Calculations on the gas-phase insertion Ti(N(CH3)2)2Cl2 + SiF2 → Ti(N(CH3)2)2(SiClF2)Cl with transition-state theory with Eckart tunneling on ωB97M-V//ωB97X-D3(BJ) (remark: this method missed its lab check on rates; a lower saddle may exist; overstated, as the saddle lies below the reactants; may be far slower at low pressure) yield a log10 of the fraction of collisions leading to reaction at 100 °C (high-pressure limit) of -4.0, a log10 of the fraction of collisions leading to reaction at 200 °C (high-pressure limit) of -4.4, a log10 of the fraction of collisions leading to reaction at 300 °C (high-pressure limit) of -4.7 and a log10 of the fraction of collisions leading to reaction at 400 °C (high-pressure limit) of -4.9.
With harmonic transition-state theory on rev-vdW-DF2, we obtain for NH_ads → H_ads + N_ads on the (100) surface of iridium (remark: this method missed its lab check on barriers) a decadic logarithm of the forward rate coefficient in s⁻¹ at 200 °C of 2.8, a decadic logarithm of the forward rate coefficient in s⁻¹ at 300 °C of 4.6, a decadic logarithm of the forward rate coefficient in s⁻¹ at 400 °C of 5.9 and a log10 of the reverse rate coefficient in s⁻¹ per surface site at 300 °C, for unit coverages of the reacting species of 5.4.
Calculations on the etch step (*Si)3CH + HCl(g) → (*Si)3CCl + H2(g) (HCl replacing H) on 4H-SiC(000-1):H (1 H per top C) (0.98 nm² surface cell) with r2SCAN+rVV10 (remark: this method missed its lab check on barriers; on the hexagonally stacked one of this polytype's two terraces) yield an E_act (adsorbed reactants → TS) of 3.48 eV, a barrier height relative to the separated reactants of 3.30 eV, a reverse activation energy relative to the adsorbed products of 2.67 eV and an overall reaction barrier, taken as the greatest climb from any state to a later one on the energy profile including desorption of 3.48 eV.
With rev-vdW-DF2, we obtain for the band of the O-H stretch of hydrogen-bonded OH bonded to Si (one mode per cell) at the reacting site before the step O-Ru(C5H5)* + HCOOH → O-Ru(O2CH)* + CpH (earlier: RuCp2 binds at O-H and loses Cp as CpH) on α-cristobalite SiO2(101) surface with 4.9 single silanol groups per nm² (cell area 1.6 nm²) (remark: such values missed their lab check in r2SCAN+rVV10) a harmonic frequency of 3370 1/cm.
Calculations on Zn2 cluster adsorbed on monolayer MoS2 (most stable cluster geometry obtained, surface reaction not included) with rev-vdW-DF2 (remark: the same calculation in r2SCAN+rVV10 missed its lab check) yield a cluster binding energy per atom vs. separated adatoms on the surface (positive = bound) of 0.05 eV, an energy cost of splitting off one atom as an isolated adatom of 0.11 eV, an energy per atom relative to the bulk metal of 0.89 eV and an average energy per atom needed to remove all atoms of the cluster from the surface to vacuum as free atoms of 0.21 eV.
Calculations on an Au atom dissolved interstitially in amorphous SiO2 (averaged over the lowest-energy site in each cell) with PBEsol on r2SCAN geometries (remark: not checked against measurements; a learned potential made the glass) yield a donor level (0/+1) above Ev of 3.16 eV and an acceptor level (−1/0) above Ev of 3.22 eV.
Calculations on rhodium at the hafnium position (RhHf) in HfZrO4 [Pc] (polar orthorhombic phase, Hf and Zr in alternate (001) planes, charge 0, spin 1/2, about C1 symmetry, nucleus: Zr with 7 O at 2.06 to 2.29 Å, 3.62 Å from the atom with the most spin) with PBEsol on HSE06 geometries (remark: hardly checked against measurements for such a metal; the isotropic part is numerically unsure by about 3 MHz; the isotropic part lacks core polarization) yield an isotropic component of the ⁹¹Zr hyperfine tensor of -12.7 MHz.
Calculations on polar orthorhombic (Pca21) ZrO2 with Er on 6.25% of the cation sites and compensating vacancies on 1.56% of the O sites ((001) film at -2% biaxial strain, one quasi-random Zr30Er2O63 cell, uniform polarization reversal with the polar and spacer layers swapping roles) with LDA (remark: not checked against measurements) yield a ΔEsw (switching barrier) of 30.0 meV per formula unit, an energy of the polarization-reversed state with respect to the starting state, for a fixed dopant arrangement of 21.2 meV per formula unit and a c-axis spontaneous polarization, half the polarization change on switching of 54.0 μC/cm².
Calculations on an In atom (with a share of the trapped electrons; neighbours O at 2.11, 2.17 and 2.20 Å; nearest metal In at 2.98 Å; 2.42 Å from the defect) at interstitial H (charge -1; as a hydroxyl; nearest metals Zn at 2.2 Å, In at 2.4 Å, In at 2.6 Å, In at 2.8 Å and Ga at 3.3 Å) in amorphous InGaZnO_x (In/Ga/Zn molar ratio 2/3/1) with HSE06 on r2SCAN geometries (remark: such values missed their lab check, which had only other elements; a learned potential made the glass; metals trap two of the electrons, and in HSE06 such forms are almost never as stable as charge +1) yield a C_Q(¹¹⁵In) of -368 MHz and a ηQ of 0.27.
Calculations on charge-compensated Mg-doped tetragonal Hf0.5Zr0.5O2 (P42/nmc) with Mg on 6.25% of cation sites and vacancies on 3.12% of O sites (-2% biaxial strain relative to the polar phase's (111) plane, lowest-energy orientation for this phase, one Hf15Zr15Mg2O62 SQS cell) with LDA (remark: the same calculation in r2SCAN+rVV10 missed its lab check; the tetragonal cell is distorted, and is tetragonal only on average) yield a ΔE relative to the polar Pca2_1 film of -26.8 meV per formula unit.
Calculations on the gallium vacancy adjacent to fluorine in an interstitial position (V_Ga–F_i) in α-GaN (total magnetic moment 0 μB for q = -2 and 1 μB for q = -3) with HISS (remark: a lower electronic state was found; one charge is never the lowest (negative U); one vibration describes it poorly; from an extrapolated curve; such barriers missed their lab check, and real ones can be far lower) yield a Marcus barrier height for electron trapping at the defect with charge -2 of 0.62 eV and an activation barrier for capture of a hole at charge -3, Marcus model of 0.02 eV.
With optB88-vdW//rev-vdW-DF2, we obtain for the reaction Mo(CH2CHCH2)Cp(CO)2* → MoCp(CO)2* + CH2CHCH2* on Mo(110) precovered with 9.1 NH per nm² (1.75 nm² cell) (remark: the same calculation in rev-vdW-DF2 missed its lab check on clean surfaces' barriers; the layer has a lower arrangement that the search missed; the layer rearranges into a higher form than its reference, and a lower one may exist; the barrier may be far too high, as the top wasn't joined to the reactant; no saddle, as the path falls straight to the products) a forward barrier on the proposed reaction coordinate, measured from the adsorbed reactant of 0.35 eV and an E_max of the proposed path vs. gas-phase reactant of -2.34 eV.
With HSE06, we obtain for interstitial oxygen near the interface between amorphous Al2O3 and the underlying amorphous In3GaZn2O8 (a-In3GaZn2O8, 3.4 Å from interface 2, neighbours 1 In + 1 O + 1 Zn at q = 0, 1 In + 2 Zn at q = -2) (remark: one site in one model; this method missed its lab check) an isotropic HFCC (17O) of the atom with the largest spin population, charge state -1 of -57.1 MHz.
With HSE06 on r2SCAN geometries, we obtain for an O atom (bonded to 2 In and 1 Ga at 1.86 to 2.19 Å) in amorphous In-Ga-Zn oxide (In:Ga:Zn = 3:1:1) (defect-free, quenched sample 6) (remark: such values missed their lab check; a learned potential made the glass) a ¹⁷O quadrupole coupling C_Q (eQV_zz/h) of 5.42 MHz.
Calculations on calcium at the dysprosium position (CaDy) in bixbyite Dy2O3 (site 8a, first coordination shell 6 × O, average site–O distance 2.28 Å) with DD-RSH-CAM (remark: the host's gap may be too wide; set by a bond between the host's own atoms, which hardly bind the guest; this method missed its lab check; 4f levels left out) yield a double donor level (+1/+2) above Ev of 0.82 eV.
With PBEsol on HSE06 geometries, we obtain for Pd on Zr's site in monoclinic ZrO2 [P21/c] (charge -1, spin 1/2, about C1 symmetry, nucleus: O with 3 Zr at 2.09 to 2.20 Å and 1 Pd at 2.25 Å, 2.25 Å from the atom with the most spin) a ¹⁷O Fermi contact term of -67.8 MHz, an electron–nuclear dipolar coupling constant T for ¹⁷O (A∥ = A_iso + 2T) of -16.4 MHz, a nuclear quadrupole coupling constant of ¹⁷O of -2.54 MHz and a net unpaired spin inside the atomic Voronoi polyhedron of 0.113 electrons.
With ωB97M-V/SMD//B3LYP-D4 with 12 explicit outer waters, we obtain for the aqueous-phase ligand exchange between [Hf(OH)4(H2O)2] and C8H6O4 yielding [Hf(C8H4O4)(OH)2(H2O)3] + H2O (ligand, in any protonation state: phthalate) (remark: not checked against measurements, and ωB97M-V/SMD's mean absolute error on binding constants is 2.5 log units) a decadic logarithm of Keq at 25 °C of 6.3 and a standard free energy of reaction (ΔG°_r, 25 °C) of -36.0 kJ/mol.
Calculations on the gas-phase proton-transfer reaction GaF3 + PH3 → Ga(PH2)F2 + HF with transition-state theory with Eckart tunneling on PBE0-D3(BJ)//ωB97X-D3(BJ) (remark: the same calculation in ωB97M-V missed its lab check on rates) yield a decadic logarithm of the reaction rate constant in cm³ per molecule per second at 100 °C in the high-pressure limit of -16.2, a decadic logarithm of the reaction rate constant in cm³ per molecule per second at 200 °C in the high-pressure limit of -15.6, a decadic logarithm of the reaction rate constant in cm³ per molecule per second at 300 °C in the high-pressure limit of -15.1 and a decadic logarithm of the reaction rate constant in cm³ per molecule per second at 400 °C in the high-pressure limit of -14.7.
Calculations on Si–Si bond rupture in aqueous medium with HF as the etching species (silicon represented by the cluster SiH(SiH3)2–SiH3) (microsolvated by 2 extra waters, 1 mol/L etchant, associative route, not the most favorable path found) with PBE0-D3(BJ)/SMD//B3LYP-D4 (remark: this method missed its lab check) yield a ΔG‡ at 25 °C (maximum rise in G from the reactants or any prior minimum) of 138.7 kJ/mol.
With optB88-vdW//rev-vdW-DF2, we obtain for HCOOH(ads) on Rh(211) with an initial EtCp coverage of 1.7 per nm² (surface cell area 1.78 nm²) (remark: the same calculation in rev-vdW-DF2 missed its lab check on clean surfaces; the clean surface's cell may differ in width) a shift in adsorption energy vs. the clean surface (positive if weaker) of -0.03 eV.
Calculations on an O atom (bonded to 1 In and 2 Ga; 2.96 Å from the defect) at an O vacancy (charge 0; the missing O was bonded to 1 In, 1 Ga and 1 Zn; nearest metals Zn at 1.5 Å, In at 1.6 Å, Ga at 2.6 Å, Ga at 3.3 Å and In at 3.7 Å) in non-crystalline InGaZnO4 formed by cooling at 3 kelvin per picosecond with HSE06 on r2SCAN geometries (remark: such values missed their lab check; a learned potential made the glass; the sign means little, as η is near 1) yield a ¹⁷O quadrupole coupling C_Q (eQV_zz/h) of -4.47 MHz.
Calculations on Si2H6(ads) → SiH3SiH2(ads) + H(ads) on MoSi2(112) (tetragonal, Si termination, Br precoverage 6.5 nm⁻²) (surface cell area 1.24 nm²) with harmonic transition-state theory on RPBE//rev-vdW-DF2 (remark: the surface itself rearranges; the layer has a lower arrangement that the search missed; the reactant is unbound in this method, so this means little) yield a decadic logarithm of the forward rate coefficient in s⁻¹ at 200 °C of -7.5, a decadic logarithm of the forward rate coefficient in s⁻¹ at 300 °C of -4.2 and a decadic logarithm of the forward rate coefficient in s⁻¹ at 400 °C of -1.9.
With rev-vdW-DF2, we obtain for an ordered monolayer of the alcohol C10H5F17O (R-OH → RO* + H*, R = 1H,1H,2H,2H-perfluorodecyl, H* on a surface anion) on clean rutile SnO2(110) (1.86 × 10¹⁴ molecules/cm², 2 per cell) (remark: this kind of calculation missed its lab check; sensitive to the slab's thickness; such tilts were far too large) an average tail tilt angle from the surface normal of 64.5 degrees.
With HSE06-D3(BJ)//r2SCAN+rVV10, we obtain for the reaction Sc(CF3COO)3* + 3 H* (on O) → Sc vacancy holding 3 H + Sc(CF3COO)3(g) at a top Sc atom (originally bonded to 5 O) on bare bixbyite Sc2O3(111) (1.67 nm² cell) (remark: not checked against measurements; a state may be metastable) an energy to desorb the etch product of 5.96 eV.
Calculations on AlMe2(OiPr) adsorbed on a free monolayer of WS2 (coverage 0.72 per nm², intact) with r2SCAN+rVV10 yield a net atoms-in-molecules (Bader) charge on the adsorbate of 0.02 e and an adsorbate-induced shift of the vacuum level of 0.09 eV.
With r2SCAN, we obtain for interstitial H in a non-crystalline In-W-Zn mixed oxide (In:W:Zn = 3:1:2 by moles of metal) (remark: a learned potential made the glass; the activation energy is too high, to judge by measurements on In-Ga-Zn oxides) a standard deviation among samples of the long-range migration barrier measured from the deepest site, charge +1 of 0.16 eV.
Calculations on beryllium at the gallium position adjacent to the arsenic vacancy (BeGa–VAs) in ZB GaAs (spin moment 1 μB at q = +1, 0 μB at q = 0, metastable structure at q = +1 and 0) with HSE06 (remark: one charge is never the lowest (negative U); such values missed their lab check) yield a relaxation energy in charge state 0, from the equilibrium geometry of charge state +1 of 0.77 eV.
With rev-vdW-DF2//r2SCAN+rVV10, we obtain for the reaction Sn* + 4 F* + 3 SiH4(g) → Sn vacancy + SnH3F(g) + 3 SiH3F(g) at a top Sn atom (originally bonded to 6 F) on SnF4 surface with (001) orientation (1.65 nm² surface cell) (remark: r2SCAN+rVV10 missed its lab check on which materials etch) an overall energy of reaction per atom etched of 0.92 eV.
With DD-RSH-CAM, we obtain for vanadium at the titanium position in tetragonal BaTiO3 (remark: the perfect host is probably unstable at 0 K; a charge may not be stable; this method missed its lab check on levels) a zero-phonon line (ZPL) for hole capture at q = -1 of 2.36 eV, a reorganization energy for hole capture by the q = -1 defect of 1.46 eV, a mean phonon energy Eph for capture of a hole by the -1 charge state of 75 meV, a lower bound to the Huang-Rhys S factor for hole capture at a centre in charge state -1 of 19.5, a classical activation energy for non-radiative capture of a hole by the defect with charge -1 of 0.14 eV and a PL band maximum ħω_max for radiative capture of a VBM hole in charge state -1 of 0.89 eV.
With TASK on r2SCAN geometries, we obtain for phosphorus-doped CdTe (F-43m) with a dopant concentration of 2.3×10²⁰ atoms/cm³ (1.56% of the tellurium replaced) (neutral dopants in a periodic supercell, lattice constants fixed at the undoped r2SCAN+rVV10 values, without SOC) (remark: not checked against measurements) an E_VBM − EF of 0.078 eV and an energy difference between the conduction band edge and the Fermi level (Ec − EF) of 2.034 eV.
Calculations on gaseous [GaBr3]2 (name: gallium tribromide dimer) with G0W0@ωB97X-D3(BJ)//ωB97X-D3(BJ) (remark: not checked against measurements) yield a BE of occupied level 14 (levels counted from the highest, degeneracies grouped) of 28.0 eV and a BE of occupied level 15 (levels counted from the highest, degeneracies grouped) of 28.1 eV.
Calculations on nickel at the hafnium position (NiHf) in tetragonal HfSiO4 [I4_1/amd] (charge-state-specific ground-state geometry) with HSE06 (remark: the supercell may bias an open shell's anisotropy; not checked against measurements) yield a CTL (-1/-2) referenced to the valence band edge, cell volume changed hydrostatically by -1.5% of 1.771 eV, a CTL (-1/-2) referenced to the valence band edge, cell volume changed hydrostatically by +1.5% of 1.519 eV, an ε(-1/-2) − E_VBM at -2% biaxial (001) strain of 1.812 eV, an ε(-1/-2) − E_VBM at +2% biaxial (001) strain of 1.512 eV, an ε(-1/-2) − E_VBM for the lowest-energy orientation under [100] uniaxial stress at -1% strain of 1.699 eV and an ε(-1/-2) − E_VBM for the lowest-energy orientation under [100] uniaxial stress at +1% strain of 1.621 eV.